Computed values

| Crystal | Space group | System | Functional | Remark | Result |
|---|---|---|---|---|---|
| reaction MoO(OH)I₂* + H* → MoOI₂* + H₂O* on the Mo(321) surface | - | - | r²SCAN+rVV10//rev-vdW-DF2 | this method puts whole depositions too far uphill; a bond is so stretched that an adsorbate may be little more than its pieces | reaction energy (each species adsorbed separately) 1.19 eV |
| bare TiN(100) | - | surface Ti atom (bonded to 5 N, and to F of the adsorbate; 0.1 Å above the adsorbate-free surface's top heavy atom; one of 4 alike) beside reacted SF6 (split into F2S (with no bond to the surface) and 4 × F (on Ti)), coverage 0.86 per nm² | r²SCAN+rVV10 | other products may be lower | shortest bond length Ti-N 2.13 Å; longest bond length Ti-N 2.27 Å; bond length Ti-F (to the adsorbate) 1.79 Å |
| wurtzite Al₀.₆₇Sc₀.₃₃N with Be on 18.8% of the cation sites and compensating vacancies on 6.25% of the N sites | - | stress-free, one quasi-random Al23Sc16Be9N45 cell, single domain | DFT (PBEsol) | not checked against measurements | elastic constant C11 238 GPa; elastic constant C12 135 GPa; elastic constant C13 114 GPa; elastic constant C33 150 GPa; elastic constant C44 94 GPa |
| MoSi₂ | I4/mmm | randomly distributed substitutional Si on Mo sites, 3.2 per 100 lattice sites, or 10% of the Mo sites | r²SCAN on PBEsol geometries | - | density of states at the Fermi level 0.21 states/(eV atom) |
| pseudomorphic Ta overlayer on W(110) at 1 ML coverage | - | - | r²SCAN+rVV10 | the added element's arrangement is assumed | work function 5.0 eV |
| unmodified copper (111) | - | ordered monolayer of the carboxylic acid C7H6O2 (R-COOH → RCOO* + ½ H2, R = phenyl), 3.64 molecules per nm², 1 per cell | rev-vdW-DF2 | this kind of calculation missed its lab check | monolayer thickness (from the uncoated surface's top atom to the molecules', not counting H) 6.4 Å |
| CaZnPb | P6₃/mmc | r2SCAN structure | r²SCAN with spin–orbit coupling | - | ballistic conductance per area (across the (0001) plane) 0.0522 ×10¹⁵ S/m²; ballistic conductance per area (across the (10-10) plane) 0.0965 ×10¹⁵ S/m²; ballistic conductance per area (across the (11-20) plane) 0.0991 ×10¹⁵ S/m²; ballistic conductance per area (across the (10-11) plane) 0.0900 ×10¹⁵ S/m² |
| Si(100)-(2×1), with one H on each dimer atom | - | reaction Si-H* + TiBr4 → Si-Br* + TiHBr3, 1.18 nm² cell | r²SCAN+rVV10 | not checked against measurements | reaction energy (from the separated reactants to the adsorbed products) 0.56 eV; reaction energy (from the separated reactants to the separated products) 1.01 eV; desorption energy of the gaseous product 0.45 eV |
| gaseous SiCl3(NHtBu)⁻ | - | doublet, anion of: (tert-butylamino)trichlorosilane | ωB97X-D3(BJ) | - | largest Cl-Si-N angle 109 degrees |
| a-SiO₂/a-InGaZnO₄ stack (model 2) | - | O atom (bonded to 2 Si at 1.59 to 1.62 Å with an angle of 133°; 4.9 Å from the defect's centre; 4.7 Å into the amorphous SiO2 from the interface) at an O vacancy (charge 0; 4.4 Å into the amorphous SiO2 from the interface) in a stack | r²SCAN ΔSCF on HSE06 geometries | atoms' shifts narrowly missed their lab check; one small model of the interface | core-level O 1s binding-energy shift (relative to the same atom without the defect) 0.03 eV |
| a-In–Ga–Zn–O with cation ratio In:Ga:Zn = 2:1:3 | - | In atom (neighbours O at 2.07, 2.10, 2.20, 2.26 and 2.31 Å; nearest metal Zn at 3.18 Å; 5.22 Å from the defect) at an O vacancy (charge +1; the missing O was bonded to 1 Ga and 3 Zn; nearest metals Ga at 1.8 Å, Zn at 1.9 Å, Zn at 2.4 Å, Zn at 2.4 Å and Zn at 3.3 Å) | LAK on r²SCAN geometries | a learned potential made the glass; it may ionize in a larger cell; this form is never the stable one in HSE06 | net s spin on the atom (in its PAW sphere) 0.002 electrons; net p spin on the atom (in its PAW sphere) 0.001 electrons; net d spin on the atom (in its PAW sphere) 0.000 electrons |
| N on Te's site beside a vacancy of Te across the layer in free-standing monolayer 2H-MoTe2 | - | - | r²SCAN+rVV10 | such values missed their lab check | transition level above valence band (-1/-2) 1.79 eV; transition level below conduction band (-1/-2) -0.61 eV; transition level relative to the vacuum level (-1/-2) -3.29 eV |
| Al₃Zr | I4/mmm | Ni-on-Al substitution, the 4c Al site, D023 structure | DFT (PBEsol) | not checked against measurements | formation energy relative to that of Ni's most stable site (extreme Al-rich limit, where a native defect costs no energy) 0.78 eV; formation energy relative to that of Ni's most stable site (extreme Zr-rich limit, where a native defect costs no energy) 0.00 eV; formation energy relative to that of Ni's most stable site (chemical potentials midway between their two extremes) 0.00 eV |
| cubic BN | - | Mg in an interstitial position, charge +2 | HSE06 hybrid DFT | from a small supercell, whose images affect the defect strongly | distance from Mg to B (the 4 nearest B) 1.80 Å; stretching force constant between Mg and B (the 4 nearest B) 23.6 eV/Å²; distance from Mg to N (the 6 nearest N) 1.87 Å; stretching force constant between Mg and N (the 6 nearest N) 13.4 eV/Å² |
| dissociative (e,2e) reaction of gas-phase COF₂ leading to neutral FCO and the F⁺ ion | - | - | CCSD(T)//ωB97X-D3(BJ) | not checked against measurements | thermochemical threshold energy at 0 K 22.50 eV |
| amorphous InGaZnO4 of low density (5.53 g/cm³) | - | O atom (bonded to 1 In, 1 Ga and 2 Zn; 3.78 Å from the defect) at an O vacancy holding two H (charge +2; as one H on metal and a hydroxyl; the missing O was bonded to 2 In and 1 Zn; nearest metals In at 2.1 Å, In at 2.1 Å, Zn at 2.6 Å, Zn at 3.6 Å and Zn at 3.6 Å) | r2SCAN meta-GGA | such values missed their lab check; a learned potential made the glass | quadrupole coupling C_Q of ¹⁷O 3.42 MHz; field-gradient asymmetry η 0.72 |
| the reaction CH2C(N)NH* → CH2C(N)N* + H* on Ni/Si-terminated NiSi(111) | - | - | harmonic transition-state theory on RPBE//rev-vdW-DF2 | the surface itself rearranges | log10 of the forward rate constant in s⁻¹ (200 °C) -1.1; log10 of the forward rate constant in s⁻¹ (300 °C) 1.4; log10 of the forward rate constant in s⁻¹ (400 °C) 3.1; log10 of the backward rate constant in s⁻¹ (300 °C, per site at unit coverages) 2.5 |
| dissociative attachment process e + C₂F₃I → I + C₂F₃⁻ in the gas phase | - | parent molecule: trifluoroiodoethylene | B2GP-PLYP-D3(BJ)//ωB97X-D3(BJ) | not checked against measurements | thermochemical threshold energy at 0 K 0.55 eV |
| gas-phase dissociative ionization e⁻ + Al(SiMe3)Cl → AlCl⁺ + SiMe3 + 2 e⁻ | - | - | ωB97M-V//ωB97X-D3(BJ) | not checked against measurements | thermochemical threshold energy at 0 K 10.24 eV |
| ZrB₂ | P6/mmm | Cu diffusion by exchange with a vacancy, on Zr's site, paired with a vacancy of Zr | optB86b-vdW on r²SCAN geometries | the same calculation in r2SCAN missed its lab check; may not be converged with the cell's size; an upper bound | activation energy of diffusion at a fixed vacancy concentration 4.22 eV |
| wurtzite Al0.75Sc0.25N with Ti on 12.5% of the cation sites and compensating vacancies on 4.17% of the cation sites | - | stress-free, one quasi-random Al28Sc12Ti6N48 cell | r²SCAN+rVV10 | - | effective coordination number of N 3.7; mean bond length of N 1.938 Å |
| Ge (Fd-3m) doped with 1.56 at.% substitutional Sb (6.8×10²⁰ cm⁻³) | - | periodic array of neutral dopants, at the undoped r2SCAN lattice, no spin-orbit coupling, conduction band edge taken at L | r2SCAN meta-GGA | not checked against measurements | number of free electrons per dopant 1 |
| HfO₂ in the tetragonal P42/nmc structure with Ca replacing 6.25% of the cations, charge-balanced by vacancies on 3.12% of the O sites | - | clamped to the polar phase's (111) plane at 0% biaxial strain, in its own lowest orientation, one quasi-random Hf30Ca2O62 cell | r²SCAN+rVV10 | the tetragonal cell is distorted, and is tetragonal only on average | volume per cation site 33.50 Å³; mean in-plane stress (positive if tensile) 2.4 GPa |
| hydrogenated a-C containing 36 atom % H (C₉₆H₅₄ supercell) | - | one triplet O2 molecule | r²SCAN+rVV10 | not checked against measurements; the glass is a bond-switching model; the search can miss sites where the gas takes an electron or reacts; in some cells another electronic state may be lower | solution energy at the lowest site (from the free gas, negative if bound, median over 5 cells) -0.32 eV; solution energy at the lowest site with zero-point energy (from the free gas, negative if bound, median over 5 cells) -0.31 eV |
| H interstitial in amorphous In-Ga-Zn-O (In:Ga:Zn = 1:1:2) | - | Fermi level at the conduction band minimum, against ½H2 | HSE06 (relaxed in HSE06) | a learned potential made the glass; not checked against measurements; some of its traps are shallow in r2SCAN, and may ionise in a larger cell | standard deviation over sites of the formation energy (charge -1) 0.39 eV |
| gas-phase ion-pair formation e⁻ + AlMeBr2 → AlBr2⁻ + CH3⁺ + e⁻ | - | - | r²SCAN-D4//ωB97X-D3(BJ) | not checked against measurements | thermochemical threshold energy at 0 K 11.13 eV |
| C₂H₅* → CH₃* + CH₂* reaction on aluminum-terminated γ-TiAl(110) | - | - | rev-vdW-DF2 | - | C-C distance in the transition state (breaking bond) 2.05 Å; magnitude of the transition state's imaginary frequency (rigid slab) 587 cm-1; net Bader charge on the adsorbate in the transition state -1.16 e; zero-point correction to the forward barrier -0.11 eV |
| MoO(NH)* → Mo(NH)* + O* on the Mo/N-terminated β-Mo₂N(001) surface | - | - | optB88-vdW//rev-vdW-DF2 | the same calculation in rev-vdW-DF2 missed its lab check; the saddle has no imaginary mode on a rigid slab | activation barrier from the adsorbed reactant 2.06 eV |
| amorphous HfO₂ film surface with an areal OH density of 6.7/nm² | - | reaction Hf(NEtMe)4 → HfC12H32N4(H)* (in which the surface's O-H bond parts, with what it took from the surface in brackets; Hf(NEtMe)4 = tetrakis(ethylmethylamido)hafnium) at a full inhibitor layer of acetic acid (bound by AcOH + OH* → C2H3O2* + H2O; 6.7 per nm²), less one molecule per cell,, 1.19 nm² cell, gas at 10 Pa | transition-state theory on ωB97M-V//r²SCAN+rVV10 | not checked against measurements; crowded by its periodic images; one patch of a glass that a learned potential made; with estimated vibrations | Arrhenius activation energy of the reaction from the adsorbed state (250 °C) 0.79 eV; log10 of the rate constant of the reaction from the adsorbed state in s⁻¹ (250 °C) 5.5; log10 of the forward rate per site in s⁻¹, ignoring the reverse reaction (250 °C) -3.7 |
| (101) face of alpha-cristobalite SiO₂ carrying 4.9 hydroxyls per square nanometre as single silanols | - | Hf atom (in C9H24HfN3O3; bonded to 3 N, and to 2 O of the surface) of the adsorbed product of the step O-Hf(NEtMe)3* + O3 → O-Hf(NEtMe)2(NMeCHMe-OOOH)* (earlier: Hf(NEtMe)4 binds at O-H and loses NEtMe as HNEtMe), coverage 0.61 per nm² | r²SCAN ΔSCF on r²SCAN+rVV10 geometries | not checked against measurements; the product may have lower forms; less sure for a transition metal in a compound | core-level Hf 4f7/2 binding-energy shift (relative to Hf bonded to 4 N in gaseous Hf(NEtMe)4) 0.83 eV; initial-state part of the Hf 4f7/2 shift (relative to Hf bonded to 4 N in gaseous Hf(NEtMe)4) 1.26 eV; final-state (screening) part of the Hf 4f7/2 shift (relative to Hf bonded to 4 N in gaseous Hf(NEtMe)4) -0.43 eV |
| 4H-SiC | - | O in an interstitial position next to an As-on-Si substitution, 4H polytype, charge 0, spin 1/2, on the quasi-cubic site of Si, about C1 symmetry | DD-PBE0 on HSE06 geometries | this charge is never the stable one; probably depends on the cell's size | net spin on all the As atoms 0.01 electrons; net spin on all the C atoms 0.30 electrons; net spin on all the O atoms 0.01 electrons; net spin on all the Si atoms 0.68 electrons |
| NiSi₂ | Fm-3m | off-center N on the Ni site | r2SCAN meta-GGA | the real crystal may never be dilute in its defects | relaxation volume (192-site supercell) 1.3 Å³; distance from the defect atom to the nearest Si atom 1.72 Å; displacement of the N defect atom from the center of its site 1.33 Å; Bader charge of the N defect atom -2.36 e |